Computed values

Formula & Symmetry & Case & Method & Remark & Result \\
\hline
Y3PtAu2In3 & P31m & - & SCAN+rVV10 & - & D(E) averaged from about 0.4 eV below to about 0.4 eV above E_F 0.468 states/eV per atom \\
RuPtAl4 & R-3m & - & mBEEF & - & D(E) averaged from about 0.4 eV below to about 0.4 eV above E_F 0.432 states/eV per atom \\
ordered Ta0.5Nb0.5Mo6 & R-3 & - & r2SCAN+SOC & - & D(E) averaged from about 0.4 eV below to about 0.4 eV above E_F 0.516 states/eV per atom \\
Ca2Zn2In & P4/mbm & - & DFT-LDA & - & D(E) averaged from about 0.4 eV below to about 0.4 eV above E_F 0.595 states/eV per atom \\
Ni2Zr2Ge3 & P2_1/m & Mn substituting for Ni, 1 in 8 & HSE & - & D(E) averaged from about 0.4 eV below to about 0.4 eV above E_F 0.303 states/eV per atom \\
Au5Zn2 & C2/c & - & HSE & - & D(E) averaged from about 0.4 eV below to about 0.4 eV above E_F 0.215 states/eV per atom \\
LaY2Ga6 & P-31m & neutral Ga vacancy, 27-atom cell & MGGAC & - & D(E) averaged from about 0.4 eV below to about 0.4 eV above E_F 0.470 states/eV per atom \\
MgAlFe2Ni4C2 & I4/mmm & - & rev-vdW-DF2 & - & D(E) averaged from about 0.4 eV below to about 0.4 eV above E_F 0.556 states/eV per atom \\
Zr5Sb3P & P6_3/mcm & neutral Sb vacancy, 36-atom cell & r2SCAN+SOC & - & D(E) averaged from about 0.4 eV below to about 0.4 eV above E_F 0.537 states/eV per atom \\
Mn2FeB2 & P4/mbm & S substituting for B, 25% S & WC & - & D(E) averaged from about 0.4 eV below to about 0.4 eV above E_F 0.783 states/eV per atom; spin polarisation near the Fermi level 8.17 %; total magnetic moment per cell 12.69 μ_B; largest local magnetic moment (spin contribution) 2.495 μ_B \\
TaPdZn2 & P4/mmm & neutral Zn-on-Ta antisite, 32-atom cell & r²SCAN & - & D(E) averaged from about 0.4 eV below to about 0.4 eV above E_F 0.443 states/eV per atom \\
Sr2Pd3ZnGa4 & P-4m2 & - & GGA-PBEsol & - & D(E) averaged from about 0.4 eV below to about 0.4 eV above E_F 0.510 states/eV per atom \\
Mg5LaY2 & I4/mmm & neutral B interstitial, 40-atom cell & DFT-LDA & - & D(E) averaged from about 0.4 eV below to about 0.4 eV above E_F 0.777 states/eV per atom \\
WFeIr6 & P4/mmm & neutral W vacancy, 32-atom cell & GGA-PBEsol & - & D(E) averaged from about 0.4 eV below to about 0.4 eV above E_F 0.885 states/eV per atom; total magnetic moment per cell 0.000 μ_B; largest local magnetic moment (spin contribution) 2.748 μ_B \\
MgYCu4 & F-43m & neutral Y on the Mg site, 24-atom cell & GGA-PBEsol & - & D(E) averaged from about 0.4 eV below to about 0.4 eV above E_F 0.552 states/eV per atom \\
HfAuIn & P-6m2 & Mg substituting for In, 1 in 12 & r2SCAN+SOC & doubtful: the cells may differ in a second way, such as a distortion that only some of them made, so their differences needn't come from the stated change & D(E) averaged from about 0.4 eV below to about 0.4 eV above E_F 0.455 states/eV per atom \\